With r²SCAN+D4, we obtain for Sb2AsTe2 in C2/m a formation energy per atom of -0.05 eV/atom.
Calculations on HfSe2S in P21/m with r²SCAN+D4 yield a formation energy per atom of -1.27 eV/atom.
Calculations on Tb2Pt6Al intermetallic in C2/m with r²SCAN+rVV10 yield a formation energy per atom of -1.16 eV/atom.
With HSE06, we obtain for triclinic CaGe2O5 a formation energy per atom of -2.15 eV/atom.
Calculations on potassium cadmium phosphide (KCdP) in P4/nmm with r2SCAN yield a formation energy per atom of -0.48 eV/atom.
With r²SCAN+U, we obtain for Li2Mn2(PO4)3 in P-1 a formation energy per atom of -2.36 eV/atom.
With r2SCAN, we obtain for SnZn2SiN4 in Pmn21 a formation energy per atom of -0.51 eV/atom.
Calculations on Hf7SiO16 in P1 with r2SCAN yield a formation energy per atom of -3.62 eV/atom.
With r2SCAN, we obtain for Sr2GeS4 in Ama2 a formation energy per atom of -1.64 eV/atom.
With r2SCAN, we obtain for Sr3Ni4Zn4 intermetallic in I-43m a formation energy per atom of -0.20 eV/atom.
With r²SCAN+rVV10, we obtain for gadolinium lutetium iodide (GdLuI6) in R3 a formation energy per atom of -1.57 eV/atom.
With r2SCAN, we obtain for CoNi12Ge3 in P4/mmm a formation energy per atom of -0.17 eV/atom.